Simulation summary

According to MACE-MPA-0 (machine-learned potential), Se on the Br site in Br4 Cs2 Pd1 in #123 (1 in every 16 substituted) has a substitution energy of 1.9 eV.

According to DFT (PBE), Ti on the Hf site in Al4 Ba1 Hf1 in #216 (1 in every 4 substituted) (remark: doubtful) has a substitution energy of 0.2 eV.

According to DFT-LDA, Te on the P site (site 1 of 2) in Mg3 P2 in #206 (1 in every 16 substituted) (remark: doubtful) has a substitution energy of 0.9 eV.

According to PBE+D3, Sn on the Pb site in Au2 Ga1 Li4 Pb1 in #160 (1 in every 4 substituted) has a substitution energy of -0.4 eV.

At the PET-OMat-S (machine-learned potential) level, S on the Cl site (next to 1 Li) in Cl4 Cs2 In1 Li1 in #99 (1 in every 16 substituted) shows a substitution energy of 3.3 eV.

According to vdW-DF-cx, Ga on the Sn site in Ge9 Sn1 in #160 (1 in every 4 substituted) (remark: doubtful: it includes the strain energy of another functional's geometry) has a substitution energy of -0.3 eV.

According to r2SCAN meta-GGA, Cd on the Mg site (11-fold site) in Au1 Mg3 in #194 ((0001)-oriented, in-plane biaxial strain of -0.8%, 1 of 24 sites doped) (remark: doubtful: it includes the strain energy of another functional's geometry) has a substitution energy of 0.1 eV.

According to vdW-DF-C09, Bi on the S site (next to 1 Mo and 2 Nb) in Mo2 Nb1 S8 W1 in #25 (1 in every 16 substituted) (remark: doubtful: it includes the strain energy of another functional's geometry) has a substitution energy of 2.6 eV.

At the DFT (PBE) level, Br substituting for Cl in LuBi2O4Cl in P4/mmm (1 in 4) shows a substitution energy of 0.3 eV.

At the TPSS level, P substituting for C in TiNbC2 in R-3m (1 in 14) (remark: doubtful: it includes the strain energy of another functional's geometry) shows a substitution energy of 1.2 eV.

At the r2SCAN meta-GGA level, Cl on the Se site in a sheet of Se1 Te1 W1 (1 in every 12 substituted) (remark: doubtful) shows a substitution energy of 1.0 eV.

At the DFT (PBE) level, P substituting for Se (site 1 of 2) in Mg2SSe in P3m1 (1 in 8) shows a substitution energy of 2.8 eV.

According to PET-OMat-S (machine-learned potential), In substituting for Sn in TiSn2Se6 in P-3m1 (1 in 8) (remark: doubtful: it includes the strain energy of another functional's geometry) has a substitution energy of 0.4 eV.

According to PET-OMat-S (machine-learned potential), Cd substituting for In (site 2 of 2) in In2GaSb3 in P3m1 (1 in 8) has a substitution energy of 0.4 eV.

According to DFT (PBEsol), Cu substituting for Pb in PbF2 in Immm (under +1.6% of biaxial strain in the (110) plane, 1 in 8) has a substitution energy of 3.5 eV.

According to DFT (PBEsol), Au on the Ru site in Ru3 Ta1 in #221 (1 in every 24 substituted) (remark: doubtful: it includes the strain energy of another functional's geometry) has a substitution energy of 0.0 eV.

At the DFT (PBEsol) level, Fe substituting for Ga (site 3 of 5) in Ga5AlAs6 in P3m1 (1 in 15) shows a substitution energy of 1.9 eV.

According to DFT (PBE), Hg on the In site in Al1 Ga1 In2 O6 in #187 (1 in every 6 substituted) has a substitution energy of 4.7 eV.

According to DFT (PBEsol), Au on the Zn site (site 1 of 2) in 4H-ZnS (1 in every 16 substituted) (remark: doubtful: it includes the strain energy of another functional's geometry) has a substitution energy of 2.6 eV.

According to DFT (PBE), Si on the As site (site 2 of 5) in Al2 As5 Ga4 Sb1 in #156 (1 in every 15 substituted) (remark: doubtful) has a substitution energy of 1.5 eV.

According to WC, a substitutional B impurity in C in #227 (1 in every 32 substituted) (remark: doubtful: it includes the strain energy of another functional's geometry) has a substitution energy of 1.1 eV.

According to MACE-MPA-0 (machine-learned potential), Cd substituting for In in InBr in Cmcm (1 in 12) has a substitution energy of 0.7 eV.

According to SevenNet-0 (machine-learned potential), S on the P site in Al2 N1 P1 in #21 (at a (110) biaxial strain of +0.8% (ordered structure's axes), site fraction 1/8) has a substitution energy of -1.2 eV.

According to AM05, Si on the Ga site in CuPt-type InGaAs2 (1 in every 7 substituted) (remark: doubtful: it includes the strain energy of another functional's geometry) has a substitution energy of 1.2 eV.

At the LAK level, S on the N site (site 2 of 2) in beta-Si3N4 (1 in every 16 substituted) (remark: doubtful: it includes the strain energy of another functional's geometry) shows a substitution energy of 5.4 eV.

According to RPBE, S substituting for Cl (site 2 of 2) in Li4Cl3Br in Cmmm (1 in 12) (remark: doubtful: it includes the strain energy of another functional's geometry) has a substitution energy of 3.2 eV.

According to PET-MAD-S 1.6 (machine-learned potential), vanadium on the W site in Mo1 S2 Te2 W1 in #156 (1 in every 4 substituted) (remark: doubtful: it includes the strain energy of another functional's geometry) has a substitution energy of -0.8 eV.

According to DFT-LDA, N on the O site (site 3 of 5) in Ge1 In2 O7 Si1 in #8 (1 in every 21 substituted) (remark: doubtful: it includes the strain energy of another functional's geometry) has a substitution energy of 5.0 eV.

At the PBE+D3(BJ) level, Sb on the Se site (site 1 of 3) in Pt2 S1 Se3 in #156 (1 in every 12 substituted) shows a substitution energy of 0.3 eV.

According to DFT (PBEsol), Ni on the Co site in Co1 Nb1 Sn1 in #119 ((001)-oriented, in-plane biaxial strain of -1.5%, 1 of 8 sites doped) has a substitution energy of 0.6 eV.

At the DFT (PBE) level, W on the Zr site in C1 Se1 Zr2 in #166 (1 in every 14 substituted) shows a substitution energy of 2.6 eV.

According to PET-OMat-S (machine-learned potential), Sn substituting for Ga in Sc2GaAlO6 in R3 (1 in 4) has a substitution energy of 1.5 eV.